First-principles data

formula  case  functional  remark  result
clean monoclinic ZrO2(-111) surface  band of the Mo-O stretch of O bonded to Mo and Zr (the higher in wavenumber of 2 such; one mode per cell) at the reacting site after the step MoO2Cl2 → MoO2Cl* + Cl*, 1.3 nm² cell  DFT-PBEsol  such values missed their lab check in r2SCAN+rVV10; the product may have lower forms  harmonic wavenumber 910 cm-1
amorphous InGaZnO4 with a surface OH density of 6.9 nm⁻²  band of the Si-H stretch of SiH3 bonded to O (the highest in wavenumber of 3 such; one mode per cell) at the reacting site after the step O-H* + SiH3(NiPr2) → O-SiH3* + HNiPr2, 1.2 nm² cell  DFT-PBEsol  such values missed their lab check in r2SCAN+rVV10; one small patch, and a learned potential made the glass; the product may have lower forms  harmonic wavenumber 2156 cm-1
iridium(111) carrying a quarter monolayer of oxygen in fcc hollows, (2×2)  gain peak (mostly the antisymmetric C-H stretch of CH3 bonded to Pt; the lower in wavenumber of 2 such) in the infrared difference spectrum (after less before, reacting groups only, field normal to the surface, 20 cm-1 line width) of the step Pt(MeCp)Me3 → C9H15Pt* + H* (Pt(MeCp)Me3 dissociates at a C-H bond of the ring's methyl), 1.0 nm² cell  r²SCAN+rVV10  such values missed their lab check in r2SCAN+rVV10; the product may have lower forms  harmonic wavenumber 3099 cm-1
H-terminated Si(110) (apart from the reaction site)  band of the rock of SiH3 bonded to Si (mixed with the motion of the slab's own bonds; 2 modes per cell) at the reacting site after the step SiH3CH3(g) → SiH3* + CH3* (at two bonded surface atoms (bare Si and bare Si)), 1.3 nm² cell  r²SCAN+rVV10  the product may have lower forms  intensity-weighted average harmonic wavenumber 528 cm-1; vibrational wavenumber in the harmonic approximation with hydrogen exchanged for deuterium 447 cm-1
zinc(II) oxide  Ga–N defect pair (GaZn–NO), charge 0, Cs symmetry, local vibrational mode: the 3rd highest of 4, mainly a stretch of Zn-N  DFT-r2SCAN  its lab check passed, but had no case like this; may lie within the host's longitudinal optical band  harmonic wavenumber 600 cm-1
amorphous SiO2 with a surface OH density of 4.1 nm⁻²  band of the antisymmetric Si-O stretch of O bonded to two Si (one mode per cell) at the reacting site after the step O-H* + SiMe3(NEt2) → O-SiMe2(NEt2)* + CH4, 1.5 nm² cell  DFT-PBEsol  such values missed their lab check in r2SCAN+rVV10; one small patch, and a learned potential made the glass; the product may have lower forms  harmonic wavenumber 1107 cm-1
magnesia  B–Sc defect pair (BMg–ScMg), charge +1, Cs symmetry, local vibrational mode: the 3rd highest of 3  HSE06 at r²SCAN's lattice  its lab check passed, but had no case like this  harmonic wavenumber 788 cm-1
amorphous HfO2 with 6.7 OH per nm²  band of the bend of OH bonded to Hf and Mo (mixed with the bend of OH bonded to two Hf; one mode per cell) at the reacting site after the step O-H* + MoO2Cl2 → O-MoO2Cl* + HCl, 1.2 nm² cell  r²SCAN+rVV10  such values missed their lab check in r2SCAN+rVV10; one small patch, and a learned potential made the glass; the product may have lower forms  harmonic wavenumber 819 cm-1; vibrational wavenumber in the harmonic approximation with hydrogen exchanged for deuterium 628 cm-1
corundum (aluminium oxide)  C–Ga defect pair (CO–GaAl), charge 0, C1 symmetry, local vibrational mode: the only one  RPBE at r²SCAN's lattice  its lab check passed, but had no case like this; may lie within the host's longitudinal optical band  harmonic wavenumber 909 cm-1
NH2/NH-terminated β-Si3N4(0001) (6.0 NH2 nm⁻², 6.0 NH nm⁻²)  gain peak (mostly the antisymmetric C-H stretch of CH2 bonded to two C) in the infrared difference spectrum (after less before, reacting groups only, field normal to the surface, 20 cm-1 line width) of the step Ru(chd)(CO)3 → Ru(chd)(CO)2* + CO (chd = 1,3-cyclohexadiene), 1.5 nm² cell  r²SCAN+rVV10  such values missed their lab check in r2SCAN+rVV10; the product may have lower forms  harmonic wavenumber 3004 cm-1
Ge(100)-(2×1) surface made up of H–Ge–Ge–SH dimers with all SH groups on one side of the row  band of the bend of SH bonded to Ge (the higher in wavenumber of 2 such; one mode per cell) at the reacting site before the step S-H* + HfCl4 → S-HfCl3* + HCl, 1.3 nm² cell  r²SCAN+rVV10  -  harmonic wavenumber 752 cm-1; vibrational wavenumber in the harmonic approximation with hydrogen exchanged for deuterium 545 cm-1
bare GaAs(110)  band of the Mo-Cl stretch of Cl bonded to Mo (one mode per cell) at the reacting site after the step MoO2Cl2 → MoO2Cl* + Cl*, 1.4 nm² cell  r²SCAN+rVV10  the product may have lower forms  harmonic wavenumber 450 cm-1
beta-carborundum  B–C defect pair (BSi–CSi), 3C polytype, charge +1, Cs symmetry, local vibrational mode: the 4th highest of 6, mostly of atoms other than the defect's C and B, in a phonon gap  DFT-r2SCAN  its lab check passed, but had no case like this; the structure may be metastable in r2SCAN  harmonic wavenumber 696 cm-1
aluminium nitride  Mg–H defect pair (Mg_Al–H_i), charge 0, Cs symmetry, local vibrational mode: the highest of 3, mainly a stretch of N-H  RPBE at r²SCAN's lattice  -  harmonic wavenumber 3143 cm-1
Si0.5Ge0.5(100) with each dimer bearing OH at its Si end and H at its Ge end, on alternating sides from dimer to dimer along the row  band of the Ge-H stretch of GeH bonded to Ge and two Si (one mode per cell) at the reacting site after the step O-H* + SiMe3(NMe2) → O-SiMe3* + HNMe2, 1.2 nm² cell  r²SCAN+rVV10  one random arrangement of the alloy; the product may have lower forms  harmonic wavenumber 2067 cm-1; anharmonic vibrational frequency in the Morse approximation 1989 cm-1; vibrational wavenumber in the harmonic approximation with hydrogen exchanged for deuterium 1471 cm-1
bare Rh(111)  band of the skeletal bend at Mo bonded to five F and three Rh (mixed with the Mo-F stretch of F bonded to Mo and Rh; the higher in wavenumber of 2 such; one mode per cell) at the reacting site after the step MoF6 → MoF5* + F*, 1.0 nm² cell  rev-vdW-DF2  such values missed their lab check in r2SCAN+rVV10; the product may have lower forms  harmonic wavenumber 336 cm-1